{"compound": "amorphous InGaZnO_x (In/Ga/Zn molar ratio 4/2/3)", "system": "O atom (bonded to 3 In and 1 Zn; 3.05 Å from the defect) at interstitial H (charge +1; as a hydroxyl; nearest metals Zn at 2.3 Å, In at 2.6 Å, In at 2.6 Å, Zn at 2.6 Å and In at 3.0 Å)", "method": "LAK on r2SCAN geometries", "remark": "such values missed their lab check; a learned potential made the glass; the structure isn't a minimum in HSE06; includes a lasting rearrangement of the glass", "nuclear quadrupole coupling constant C_Q of ¹⁷O [MHz]": 3.35}
{"compound": "amorphous InGaZnO4", "system": "O atom (bonded to 1 In and 2 Ga at 1.81 to 2.38 Å), defect-free, quenched sample 2", "method": "r2SCAN with semicore states", "remark": "such values missed their lab check; a learned potential made the glass", "nuclear quadrupole coupling constant C_Q of ¹⁷O [MHz]": 5.21}
{"compound": "amorphous InGaZnO_x (In/Ga/Zn molar ratio 10/1/1)", "system": "O atom (bonded to 2 In and 1 Ga; 2.93 Å from the defect) at an O vacancy holding two H (charge 0; as two H on metals; the missing O was bonded to 3 In; nearest metals In at 1.7 Å, In at 2.3 Å, In at 2.3 Å, In at 3.1 Å and In at 3.6 Å)", "method": "HSE06 on r2SCAN geometries", "remark": "such values missed their lab check; a learned potential made the glass", "nuclear quadrupole coupling constant C_Q of ¹⁷O [MHz]": 5.17}
{"compound": "amorphous InGaZnO_x (In/Ga/Zn molar ratio 1/1/4)", "system": "O atom (bonded to 4 Zn at 1.95 to 2.02 Å), sample 3, generated by quenching, no defect introduced", "method": "DFT (r2SCAN)", "remark": "such values missed their lab check; a learned potential made the glass", "nuclear quadrupole coupling constant C_Q of ¹⁷O [MHz]": 1.39, "quadrupolar asymmetry parameter ηQ": 0.83}
{"compound": "amorphous indium-gallium oxide (2:1 In:Ga)", "system": "O atom (bonded to 2 In and 1 Ga at 1.84 to 2.24 Å), sample 1, generated by quenching, no defect introduced", "method": "r2SCAN with semicore states", "remark": "such values missed their lab check; a learned potential made the glass", "nuclear quadrupole coupling constant C_Q of ¹⁷O [MHz]": 4.35}
{"compound": "amorphous gallium-zinc oxide (5:1 Ga:Zn)", "system": "O atom (bonded to 3 Ga; 2.60 Å from the defect) at an O vacancy holding one H (charge -1; as H on metal; the missing O was bonded to 2 Ga and 2 Zn; nearest metals Ga at 1.4 Å, Ga at 1.7 Å, Ga at 2.1 Å, Ga at 3.0 Å and Ga at 3.6 Å)", "method": "DFT (r2SCAN)", "remark": "such values missed their lab check; a learned potential made the glass; metals trap two of the electrons, and in HSE06 such forms are almost never as stable as charge +1; the sign means little, as η is near 1", "nuclear quadrupole coupling constant C_Q of ¹⁷O [MHz]": 4.87, "quadrupolar asymmetry parameter ηQ": 0.91}
{"compound": "amorphous InGaZnO_x (In/Ga/Zn molar ratio 2/2/1)", "system": "O atom (bonded to 4 In at 2.07 to 2.32 Å), sample 7, generated by quenching, no defect introduced", "method": "LAK on r2SCAN geometries", "remark": "such values missed their lab check; a learned potential made the glass", "nuclear quadrupole coupling constant C_Q of ¹⁷O [MHz]": 1.21}
{"compound": "amorphous indium-zinc oxide (5:1 In:Zn)", "system": "O atom (bonded to 4 In; 3.87 Å from the defect) at interstitial H (charge +1; as a hydroxyl; nearest metals In at 2.6 Å, In at 2.7 Å, In at 2.7 Å, In at 2.8 Å and In at 3.0 Å)", "method": "LAK on r2SCAN geometries", "remark": "such values missed their lab check; a learned potential made the glass", "nuclear quadrupole coupling constant C_Q of ¹⁷O [MHz]": 2.84}